Computed values

Q: What does MACE-MPA-0 (machine-learned potential) give for Gd6Ga2CO [Fm-3m]?
A: The Voigt–Reuss–Hill shear modulus is 42.82 GPa, the aggregate Young's modulus Y (VRH) is 109.7 GPa, the max. Γ phonon freq. (computed cell) is 415.0 cm^-1, the Poisson's ratio (Voigt–Reuss–Hill average) is 0.281, the aggregate compressional wave velocity VP is 4.160 km s⁻¹ and the polycrystalline transverse sound velocity is 2.297 km s⁻¹.

Q: What does Tersoff (force field) give for wurtzite BeO [P63mc] (-1% biaxial strain in the (10-10) plane)?
A: The energy relative to the unstrained structure is 2.435 meV atom⁻¹ and the average of the two in-plane principal stresses (tension taken as positive) is -5.357 GPa.

Task: estimate the r2SCAN+D3(BJ) result for triclinic Te2O3F2 [#2] ((001) in-plane biaxial strain of +1%) (remark: without LO-TO splitting).
Answer: top zone-centre optical mode 738 cm^-1

Q: What does DFT (PBEsol) give for trigonal Pd3PtAg2S6 [#164]?
A: The calculated Eg^dir is 0.371 eV.

Task: estimate the PET-OMAD-S (machine-learned potential) result for cubic TiOsTe [#216] (remark: without LO-TO splitting).
Answer: top zone-centre optical mode 211 cm^-1

Q: What does DFT (r2SCAN) give for monoclinic Au2CdSiSeTe3 [#8]?
A: The mean distance between the gold site and the 4 closest atoms is 2.715 Å.

Q: What does rVV10 give for trigonal HfZrNbTe6 [#156] (ε_biax = +1.6% in the (0001) plane, all other strains zero) (remark: without LO-TO splitting)?
A: The top zone-centre optical mode is 214 cm^-1.

Task: estimate the hybrid DFT (HSE06) result for NiGeF6 [R-3].
Answer: net spin moment 0.2 μB/atom